DFT results

Calculations on the (11-20) surface of ordered Ge0.25Si0.75 in #156 (3.9 Å film, hydrogen-capped) with GGA-PBEsol yield a centre-to-centre vertical distance between the film's highest and lowest atoms other than hydrogen of 1.944 Å and a minimum interatomic distance excluding H atoms of 2.340 Å.